{"formula": "Ti2Te3", "sg": "C2/m", "xc": "HISS", "remark": "doubtful", "theoretical lowest direct bandgap [eV]": 0.275}
{"formula": "Mg3Y4Bi", "sg": "R-3m", "case": "(11-20) surface, 13.3 Å film", "xc": "HSE", "work function [eV]": 3.64}
{"formula": "hexagonal magnesium boronitride", "xc": "DD-RSH-CAM", "theoretical maximum bandgap in the neighbourhood of the Fermi energy [eV]": 3.584, "theoretical highest occupied to lowest unoccupied eigenvalue gap [eV]": 3.584}
{"formula": "K2O6ICl", "sg": "Pm", "xc": "MACE-MPA-0 (machine-learned potential)", "remark": "doubtful: the cell and its end members may not have kept one structure", "alloy formation enthalpy from the P21/m parent compounds KO3Cl and KO3I [meV atom⁻¹]": 7.017}
{"formula": "BaZnTiSe4", "sg": "P4/nbm", "case": "(100) surface, 16.3 Å film", "xc": "r²SCAN", "electron affinity χ [eV]": 4.13}
{"formula": "Rb2CoSe2", "sg": "Ibam", "case": "manganese on the cobalt site (Mn_Co), 1/6 substitution", "xc": "HSE", "remark": "not the ground state", "theoretical maximum bandgap in the neighbourhood of the Fermi energy [eV]": 2.614, "theoretical highest occupied to lowest unoccupied eigenvalue gap [eV]": 2.614, "total magnetization of the cell [μ_B]": 20, "maximum spin magnetic moment on a single atom [μ_B]": 4.520}
{"formula": "Y3CuO", "sg": "Cmcm", "case": "(1 0 0) slab, 5.3 Å thick layer", "xc": "BEEF-vdW", "density of states within about 0.4 eV of the Fermi energy [states/eV per atom]": 1.075}
{"formula": "LaY3As4", "sg": "Cmmm", "case": "neutral As interstitial, 48-atom cell, from the pure elements", "xc": "r²SCAN", "energy of formation [eV]": 2.81}
{"formula": "Y3RuO6", "sg": "R-3", "xc": "PBEsol+DMFT", "largest persistent d-electron local moment in the paramagnet [μ_B]": 1.797, "largest instantaneous d-shell moment m_inst [μ_B]": 2.113}
{"formula": "titanium trialuminide", "sg": "I4/mmm", "case": "magnesium on the titanium site (Mg_Ti) (site 1 of 2), with 25% magnesium", "xc": "mBEEF", "density of states within about 0.4 eV of the Fermi energy [states/eV per atom]": 0.423}
{"formula": "US2O9", "sg": "P-1", "case": "P substituting for O (site 1 of 9), 1 in 18", "xc": "GGA-PBEsol", "total magnetization of the cell [μ_B]": 1, "maximum spin magnetic moment on a single atom [μ_B]": 0.287}
{"formula": "Sc3In2Te6", "sg": "C2/m", "case": "(1 1 0) slab, 11.9 Å thick layer", "xc": "r²SCAN", "electron affinity χ [eV]": 4.66}
{"formula": "Pd7Cu4Ga", "sg": "P-3m1", "xc": "PET-OMAD-S (machine-learned potential)", "ΔEf [eV atom⁻¹]": -0.22}
{"formula": "Si5C3", "sg": "P3m1", "xc": "DFT-LDA", "density of states within about 0.4 eV of the Fermi energy [states/eV per atom]": 0.208}
{"formula": "Cu3BiS4", "sg": "P-43m", "xc": "r²SCAN", "lattice parameter along the a axis [Å]": 5.449, "theoretical density [g/cm³]": 5.419, "⟨dNN⟩ [Å]": 2.330, "average distance d_avg from Bi to the 4 nearest atoms [Å]": 2.594}
{"formula": "Ir12SnGe3", "sg": "P-42m", "xc": "PET-OMat-S (machine-learned potential)", "speed of sound (shear waves, polycrystal) [km s⁻¹]": 2.294, "Debye temperature from elastic constants [K]": 311.1}